| compound | symmetry | system | method | remark | result |
|---|---|---|---|---|---|
| C₃Si₂V | P3m1 | - | SevenNet-l3i5 (machine-learned potential) | - | volume 10.8 Å³ per atom |
| AlF₆NaNi | P321 | - | PBE+U | - | net moment 0.22 μB per atom |
| MgNi2O4 | Fd-3m | spins ferromagnetic | GGA-PBEsol | - | lattice constant a 8.188 Å; density 4.977 g/cm³; mean distance to the nearest neighbour 1.944 Å |
| N₂NaNb | R3̄m | +1% uniaxial deformation along [11̄00] | r²SCAN | - | mean transverse strain -0.175 % |
| Zr6MnTe2 | P-62m | -3% biaxial strain in the (10-10) plane | GGA-PBE | - | net moment 0.10 μB per atom |
| TaHfPt2Te8 | P2/m | - | PET-MAD-S 1.6 (machine-learned potential) | doubtful: it relaxed to a cell whose proportions differ from the given one's by over 8% | lowest optical phonon at the zone centre (negative if imaginary) -72.87 cm⁻¹ |
| MoN₂Nb | P3̄m1 | +2% isotropic strain within the (101̄0) plane | GGA-PBE | - | density of states within about 0.2 eV of the Fermi level 0.405 states/eV per atom; mean Fermi velocity 5.799 10⁵ m/s |
| VPtNi | Imm2 | - | r²SCAN | - | density of states within about 0.2 eV of the Fermi level 0.750 states/eV per atom; mean Fermi velocity 3.831 10⁵ m/s |
| ordered W₀.₅Mo₀.₅O₃ | Imma | - | optB88-vdW | doubtful: it includes the strain energy of another functional's geometry | energy of formation -2.34 eV per atom |
| ordered In₀.₁₂₅Ga₀.₆₂₅Al₀.₂₅P | Cm | - | GFN1-xTB (tight binding) | - | bulk modulus 71 GPa |
| Cd4SnS3Te2 | I4mm | at 1.5 GPa | r²SCAN | - | volume 24.0 Å³ per atom |
| Ga₃LiNa₂S₃Se₃ | P31m | P31m-ordered, unlike-pair fraction 33% | WC | doubtful: it includes the strain energy of another functional's geometry | energy relative to the P31m order with 67% unlike pairs -5.263 meV/atom |